Simulation summary

[r2SCAN+SOC] ordered AgZnIn₀.₅Ga₀.₅ (space group Pm, No. 6) (remark: doubtful: it includes the strain energy of another functional's geometry): E_form = 0.06 eV atom⁻¹
[DFT (PBEsol)] AgGa₃AsPSe₂ (space group Pm, No. 6), superlattice with a 2 + 2 repeat: E_form = -0.36 eV atom⁻¹
[rMS-RPBEl] Mo₄AlRuN₂ (space group P6̄m2, No. 187), superlattice with a 1 + 1 repeat (remark: doubtful: it includes the strain energy of another functional's geometry): E_form = -0.12 eV atom⁻¹
[RPA@r2SCAN] CaC2-type barium peroxide: E_form = -2.15 eV atom⁻¹; vs lab value: formation enthalpy = -151.9 kcal/mol (single crystal, 298 K)
[SevenNet-0 (machine-learned potential)] Ti₄Zn₂ON (space group Amm2, No. 38), superlattice with a 1 + 1 repeat: E_form = -1.22 eV atom⁻¹
[DFT (PBEsol)] BaPbZn₂Sb₂F₂ (space group P4mm, No. 99), superlattice with a 1 + 1 repeat: E_form = -1.30 eV atom⁻¹
[SevenNet-0 (machine-learned potential)] BaLa2O2 (space group I4/mmm): E_form = -2.33 eV atom⁻¹
[WC] Sr₂HgSn (space group P4/mmm, No. 123) (remark: doubtful: it includes the strain energy of another functional's geometry): E_form = -0.70 eV atom⁻¹
[SevenNet-0 (machine-learned potential)] ordered NdCd₀.₅Hg₀.₅ (space group P4/mmm, No. 123), superlattice with a 1 + 1 repeat: E_form = -0.41 eV atom⁻¹
[DFT (PBEsol)] PtAuAg2 (space group R-3m), 4 + 4 superlattice: E_form = -0.05 eV atom⁻¹
[hybrid DFT (HSE06)] LaZr₂Si (space group Cmcm, No. 63) (remark: doubtful: it includes the strain energy of another functional's geometry): E_form = -0.47 eV atom⁻¹
[hybrid DFT (HSE06)] Ce₂IrPtSi₂ (space group Imm2, No. 44), superlattice with a 1 + 1 repeat: E_form = -1.16 eV atom⁻¹